Calculated properties

intermediate in the aqueous cleavage of the Si-O bond of Si(C2H5)(CH3)2-OSiH3 (a cluster model of a silylated oxide or low-k film) by HF2⁻, 3 further explicit waters, etchant at 1 mol/L, associative path; at this point: adduct | ωB97M-V/SMD//B3LYP-D4 | Si-O Wiberg bond order (bond to the leaving group): 0.45 | intrinsic atomic orbital charge on the central Si: 1.52 e | intrinsic atomic orbital charge on the leaving O: -0.97 e | Si-F Wiberg bond order (new bond): 0.30
InGaZnO₄ (P2/m, monoclinic), nitrogen substitutional on oxygen complexed with a lithium substitutional on zinc, ordered-cation cell, O site, neighbours 2 Ga + 2 Zn, d_avg = 1.99 Å, M = 1 μB (q = +3), M = 2 μB (q = +2), metastable at q = +2 | HISS (remark: one charge is never the lowest (negative U); this method missed its lab check) | transition level above valence band (+3/+2): 3.15 eV | transition level below conduction band (+3/+2): 0.90 eV
Mo (Im3̄m, cubic), V randomly substituted for Mo, N_defects/N_sites = 6.0/100, static ions, directional average | LDA + Kubo-Greenwood on PBEsol geometries (remark: the extrapolation to zero broadening is over 20% unsure) | residual resistivity: 1.4 μΩ cm | residual resistivity per defect concentration: 0.23 μΩ cm per % of sites
interstitial O near the interface of SiO2 on Si0.75Ge0.25(001) strained to Si, 3.7 Å into the amorphous SiO2 from interface 2, bonded to 1 O + 1 Si at charge 0, bonded to 2 Si at charge -2 | TASK (remark: one site in one model; shallow levels aren't counted; the defect moves or rebonds away from this site; its depth differs with its charge) | stable charge with the Fermi level at the VBM of Si0.75Ge0.25: -1 e | stable charge with the Fermi level at the CBM of Si0.75Ge0.25: -2 e
O vacancy close to the Si(001)/Si₂N₂O interface, site in the amorphous Si₂N₂O film, 1.8 Å off interface 2, CN = 2 (Si) | TASK (remark: one site in one model; one charge is only metastable; the defect moves or rebonds away from this site; its rebonding leaves an atom further out short of a bond; the same calculation in HSE06 missed its lab check) | transition level above valence band of Si (+2/+1): -1.25 eV
β-Ga2O3 (C2/m), N on O's site next to S on O's site, charge -1, on the O site with 4 Ga at 1.87 to 2.07 Å and the O site with 3 Ga at 1.84 to 1.94 Å, atom: Ga with 4 O at 1.96 to 2.08 Å, 1 N at 1.99 Å and 1 S at 2.31 Å, 2.0 Å from the defect | DFT-r2SCAN | Bader charge of Ga (ground state): 1.85 e | change in the Bader charge of Ga (from the perfect crystal): -0.15 e
a-HfO₂ with OH at 6.7 per nm², then chlorine-substituted (Cl for OH, 1.7 per nm²), recoil ejection of Hf from the surface, Hf launched straight out along the surface normal, 6×Hf-O + 1×Hf-Cl bonds, 3.57 Å under the highest atom, A = 1.19 nm², T = 0 K | DFT-r2SCAN (remark: a learned potential made the glass) | mean length of its Hf-O bonds to the surface (before the kick): 2.14 Å | length of its Hf-Cl bond to the surface (before the kick): 2.69 Å | Bader charge of the kicked Hf (before the kick): 2.62 e | mean Bader charge of the Cl bonded to it (before the kick): -0.73 e | mean Bader charge of the O bonded to it (before the kick): -1.31 e
coherently strained Al₀.₂₅Ga₀.₇₅N on GaN(0001), N vacancy (charge 0; spin moment 1 μB; 1.6 Å into the Al0.25Ga0.75N from the interface at the N face (000-1) of GaN; nearest its centre are Ga at 1.9 Å, Ga at 1.9 Å and Ga at 1.9 Å) in a stack | PBEsol on HSE06 geometries (remark: atoms' shifts narrowly missed their lab check; one small model of the interface; the alloy is an ordered stand-in) | initial-state Ga 2p binding-energy shift caused by the defect (one atom 1.9 Å from the defect's centre, the lower in value of 2 sorts there): 0.17 eV | initial-state Ga 2p binding-energy shift caused by the defect (mean over 2 atoms 1.9 Å from the defect's centre, the higher in value of 2 sorts there): 0.30 eV | initial-state Al 2p binding-energy shift caused by the defect (one atom 1.9 Å from the defect's centre): 0.65 eV | initial-state N 1s binding-energy shift caused by the defect (one atom 3.0 Å from the defect's centre): 0.25 eV | initial-state N 1s binding-energy shift caused by the defect (mean over 2 atoms 3.1 Å from the defect's centre, the lower in value of 2 sorts there): 0.04 eV | initial-state N 1s binding-energy shift caused by the defect (mean over 4 atoms 3.1 Å from the defect's centre, the higher in value of 2 sorts there): 0.13 eV
Ta₂C (P3̄m1, trigonal), interstitial chlorine, ground-state site, Cl source: HCl, by-product: H₂ | RPBE on rescaled r2SCAN geometries (remark: not checked against measurements; the lowest interstitial has a host atom off its site, which may take a high barrier to reach; in the undisturbed crystal it would dissolve less, bind to vacancies more strongly and perhaps move faster) | solution energy (without zero-point energy): 5.73 eV | solution energy (with zero-point energy from r2SCAN): 5.75 eV
free-standing β-Ga₂O₃ (100) slab (C2/m phase) with 6 cation layers, indexed on a 12.2 × 3.0 × 5.8 Å cell, 2×1 cell, bare, doped with 1 Si for Ga and 1 N for O per 35 Å² cell, dopants in the outermost cation layer | one-shot HSE06 on r2SCAN+rVV10 orbitals and geometries (remark: not checked against measurements) | solution energy (taking up α-cristobalite and NH3 and giving off β-Ga2O3 and H2O): 2.333 eV per Si
bixbyite In₂O₃, zirconium substitutional on indium complexed with an aluminum substitutional on indium, charge +1, on the In site with 6 O at 2.18 Å and the In site with 6 O at 2.13 to 2.23 Å, atom: Al with 6 O at 1.96 to 2.03 Å, part of the defect | r2SCAN ΔSCF (remark: such values missed their lab check, which had only other elements) | core-level Al 2p binding-energy shift (relative to Al on In's site at charge 0): 0.34 eV | initial-state part of the Al 2p shift (relative to Al on In's site at charge 0): 0.33 eV | final-state (screening) part of the Al 2p shift (relative to Al on In's site at charge 0): 0.01 eV
the reaction SiHCl3* → SiHCl2* + Cl* on Co/Si-terminated CoSi(100) precovered with 1.3 iPr-amd per nm², 1.56 nm² cell, iPr-amd: N,N'-diisopropylacetamidinate | harmonic transition-state theory on optB88-vdW//rev-vdW-DF2 (remark: the same calculation in rev-vdW-DF2 missed its lab check on clean surfaces' barriers; any barrier to entering the layer is left out; the saddle is mainly another motion than the bond's breaking) | log10 of the reaction probability per collision from the gas (300 °C, if the layer doesn't block it): -0.2
H interstitial near the o-Hf₀.₅Zr₀.₅O₂(100)/a-SiO₂ interface, on the a-SiO₂ side, 6.4 Å from interface 1, bonds: 1 O at charge +1, 1 Si at charge -1 | TASK (remark: one site in one model; a metastable level in HSE06; the H stays a proton, with its electrons on the stack's own atoms; its depth differs with its charge; the same calculation in HSE06 missed its lab check) | transition level above valence band of orthorhombic Hf0.5Zr0.5O2 (0/-1): 3.39 eV
O vacancy near the interface of SiO₂-on-Si(001) (structure model 2), 1.4 Å into the Si from interface 1, total charge 0, reaction: Si-Si + H2S → Si-SH + H-Si | r2SCAN + harmonic transition-state theory (remark: one path at one site in one model; may include a change elsewhere in the stack; only H's modes are counted; no tunnelling; not checked against measurements) | kinetic isotope effect on the forward rate, hydrogen over deuterium (at 125 °C): 3.0 | kinetic isotope effect on the forward rate, hydrogen over deuterium (at 400 °C): 2.0 | kinetic isotope effect on the reverse rate, hydrogen over deuterium (at 125 °C): 2.4 | kinetic isotope effect on the reverse rate, hydrogen over deuterium (at 400 °C): 1.8
gaseous Ni(OH)(dmap), name: (1-dimethylamino-2-propoxo)(hydroxo)nickel | G0W0@ωB97X-D3(BJ)//ωB97X-D3(BJ) (remark: not checked against measurements) | binding energy of occupied level 19 (counted from the highest, with levels of like energy grouped): 12.9 eV | binding energy of occupied level 20 (counted from the highest, with levels of like energy grouped): 13.2 eV | binding energy of occupied level 21 (counted from the highest, with levels of like energy grouped): 13.2 eV | binding energy of occupied level 22 (counted from the highest, with levels of like energy grouped): 13.3 eV | binding energy of occupied level 23 (counted from the highest, with levels of like energy grouped): 13.3 eV | binding energy of occupied level 24 (counted from the highest, with levels of like energy grouped): 13.7 eV
sphalerite ZnTe, arsenic substitutional on tellurium, charge state -1, free-carrier scattering neglected, defect concentration 1 × 10²⁰ cm⁻³ | HSE06 (partly with r2SCAN force constants) + T-matrix and Boltzmann transport (remark: the same calculation in r2SCAN missed its lab check on dopants that give free carriers) | lattice thermal conductivity at 300 K (with only the defect's mass change): 16.8 W/(m K)
formation of RhH(GeH₃)Cl(PF₃) from RhCl(PF₃) and GeH₄ by gas-phase oxidative addition | ωB97X-D3(BJ) | Hirshfeld charge on the Rh in the first reactant: 0.35 e | Ge-H distance (reacting bond in the second reactant): 1.53 Å | Ge-H Mayer bond order (reacting bond in the second reactant): 0.96 | Hirshfeld charge on the Ge in the second reactant: 0.24 e
one manganese atom adsorbed on a 1T-phase ZrS₂ monolayer | DFT-PBEsol (remark: the same calculation in r2SCAN+rVV10 missed its lab check on metal adatoms; a closer site of lower spin may have been missed) | adsorption energy from the free atom (negative if bound): -3.791 eV
ordered Mg₀.₇₅Cd₀.₂₅Te (P4̄3m, cubic), lanthanum substitutional on magnesium, ordered alloy | r2SCAN+rVV10 | distance from the La atom to its nearest neighbour, Te (charge +1): 3.10 Å | displacement of the La atom from the lattice site (charge +1): 0.03 Å
Rh(MeCp)(chd) adsorbed on Rh(211) precovered with 7.9 NH per nm², 1.78 nm² cell, chd: 1,3-cyclohexadiene | rev-vdW-DF2 (remark: this method missed its lab check on clean surfaces; an adsorbate's ring lies on the surface, and has nearly left its metal; it binds differently on the clean surface) | change in adsorption energy from the clean surface (positive if weaker): 2.15 eV
the reaction TiI4(g) + 6 SiHCl3(g) → TiSi2(s) + 4 SiCl3I(g) + 6 HCl(g) | r2SCAN+rVV10//rev-vdW-DF2 (remark: this method missed its lab check, putting depositions too far uphill) | electronic reaction energy: 5.39 eV | reaction free energy with each gas at 1 bar (200 °C): 3.61 eV | reaction free energy with each gas at 1 bar (300 °C): 3.26 eV | reaction free energy with each gas at 1 bar (400 °C): 2.91 eV
Ga substituting for Ta in amorphous Ta₅₀C₂₅N₂₅, site-averaged | DFT-r2SCAN (remark: a learned potential made the glass) | Bader charge of Ga: 0.56 e | Bader volume of Ga: 13.1 Å³ | magnetic moment of Ga: 0 μB | distance from Ga to its nearest atom: 2.09 Å
amorphous In-Zn oxide (In:Zn = 1:5), O atom (bonded to 4 Zn; 3.04 Å from the defect) at an O vacancy holding one H (charge +1; as H on metal; the missing O was bonded to 4 Zn; nearest metals Zn at 1.9 Å, Zn at 2.0 Å, Zn at 2.2 Å, Zn at 2.3 Å and Zn at 2.7 Å) | HSE06 on r2SCAN geometries (remark: such values missed their lab check; a learned potential made the glass) | quadrupole coupling C_Q of ¹⁷O: -3.72 MHz
a 3-atom Mn cluster on bare InP(110), lowest form found, unreacted with the surface | DFT-PBEsol (remark: the same calculation in r2SCAN+rVV10 missed its lab check; an atom lies within the surface; the intact adatom is only metastable; rests on an intact structure that is metastable against reacting with the surface; the flat form isn't level) | binding energy per atom against isolated adatoms (positive if bound): 0.57 eV